DFT results

Crystal  Case  Functional  Remark  Result
Ti(cyclo[CCHCHCHCHCH]) adsorbed on Si-terminated C49-TiSi2(021) (axes a < c < b)  -  optB88-vdW//rev-vdW-DF2  the same calculation in rev-vdW-DF2 missed its lab check  formation energy (against Ti(s), CH4(g) and H2(g)) 4.51 eV
TiCp adsorbed on Al-terminated Al3Ti(110)  -  r2SCAN+rVV10//rev-vdW-DF2  the same calculation in rev-vdW-DF2 missed its lab check  formation energy (against Ti(s), CH4(g) and H2(g)) 4.30 eV
SiN(CH3)2 adsorbed on the Si-terminated TiSi(210) surface (b < c < a)  -  RPBE//rev-vdW-DF2  the same calculation in rev-vdW-DF2 missed its lab check  formation energy (against CH4(g), NH3(g), SiH4(g) and H2(g)) 2.17 eV
CCHC(C)O adsorbed on Mo(110)  -  r2SCAN+rVV10//rev-vdW-DF2  the same calculation in rev-vdW-DF2 missed its lab check  formation energy (against CH4(g), H2O(g) and H2(g)) 4.08 eV
CH3NC on (010)-oriented ScSi with a mixed Sc/Si terminating layer (crystal axes chosen so that c < a < b)  -  rev-vdW-DF2  this method missed its lab check  formation energy (against CH4(g), NH3(g) and H2(g)) 2.16 eV
F on O's site in amorphous InGaZnO4 of low density (5.53 g/cm³)  at an O site originally bonded to Zn at 1.82 Å, Ga at 1.90 Å, In at 2.21 Å, In at 2.49 Å, Fermi level at the conduction band minimum, against ½F2 and ½O2  HSE06  a learned potential made the glass; not checked against measurements; one site in one model; includes a lasting rearrangement of the glass  formation energy (charge -1) 0.81 eV
an O vacancy holding one H in amorphous In-Zn oxide (In:Zn = 1:1)  mean over 3 sites with 4 In around the site, Fermi level at the conduction band minimum, against ½O2 and ½H2  HSE06  a learned potential made the glass; not checked against measurements  formation energy (charge +1) 2.63 eV
one added water molecule (whole or as two hydroxyls) in amorphous Ga-Zn oxide (Ga:Zn = 2:1)  at a site beside a void where it rests at charge 0 as two hydroxyls, with O bonded to Zn at 1.99 Å, Zn at 2.00 Å, Zn at 2.18 Å, and O bonded to Zn at 2.01 Å, Zn at 2.04 Å, Ga at 2.12 Å, Fermi level at the conduction band minimum, against water vapour  HSE06  a learned potential made the glass; not checked against measurements, and a related check on crystals missed; without dispersion; one site in one model  formation energy (charge 0) -1.53 eV
CHOH on Rh(111) with 9.9 preadsorbed CO per nm²  1.01 nm² surface supercell  RPBE//rev-vdW-DF2  the same calculation in rev-vdW-DF2 missed its lab check on clean surfaces  formation energy (against CH4(g), H2O(g) and H2(g)) 2.58 eV; change in adsorption energy from the clean surface (positive if weaker) 0.67 eV
interstitial H near the interface of amorphous Al2O3 on amorphous InGaZn4O7  3.9 Å into the amorphous InGaZn4O7 from interface 2, bonded to 1 O at charge +1, bonded to 1 In + 1 Zn at charge -1, Fermi level at the VBM of amorphous InGaZn4O7, against H2 molecules  HISS  one site in one model; includes a wider rearrangement of the stack; its depth differs with its charge; not checked against measurements  formation energy (charge +1) -3.06 eV
Ni(tmeda) adsorbed on Ni/Si-terminated NiSi(111)  tmeda: tetramethylethylenediamine  optB88-vdW//rev-vdW-DF2  the same calculation in rev-vdW-DF2 missed its lab check  formation energy (against Ni(s), CH4(g), NH3(g) and H2(g)) 3.00 eV
Ir(111) with adsorbed BCl  -  optB88-vdW//rev-vdW-DF2  the same calculation in rev-vdW-DF2 missed its lab check  formation energy (against BH3(g), HCl(g) and H2(g)) -2.94 eV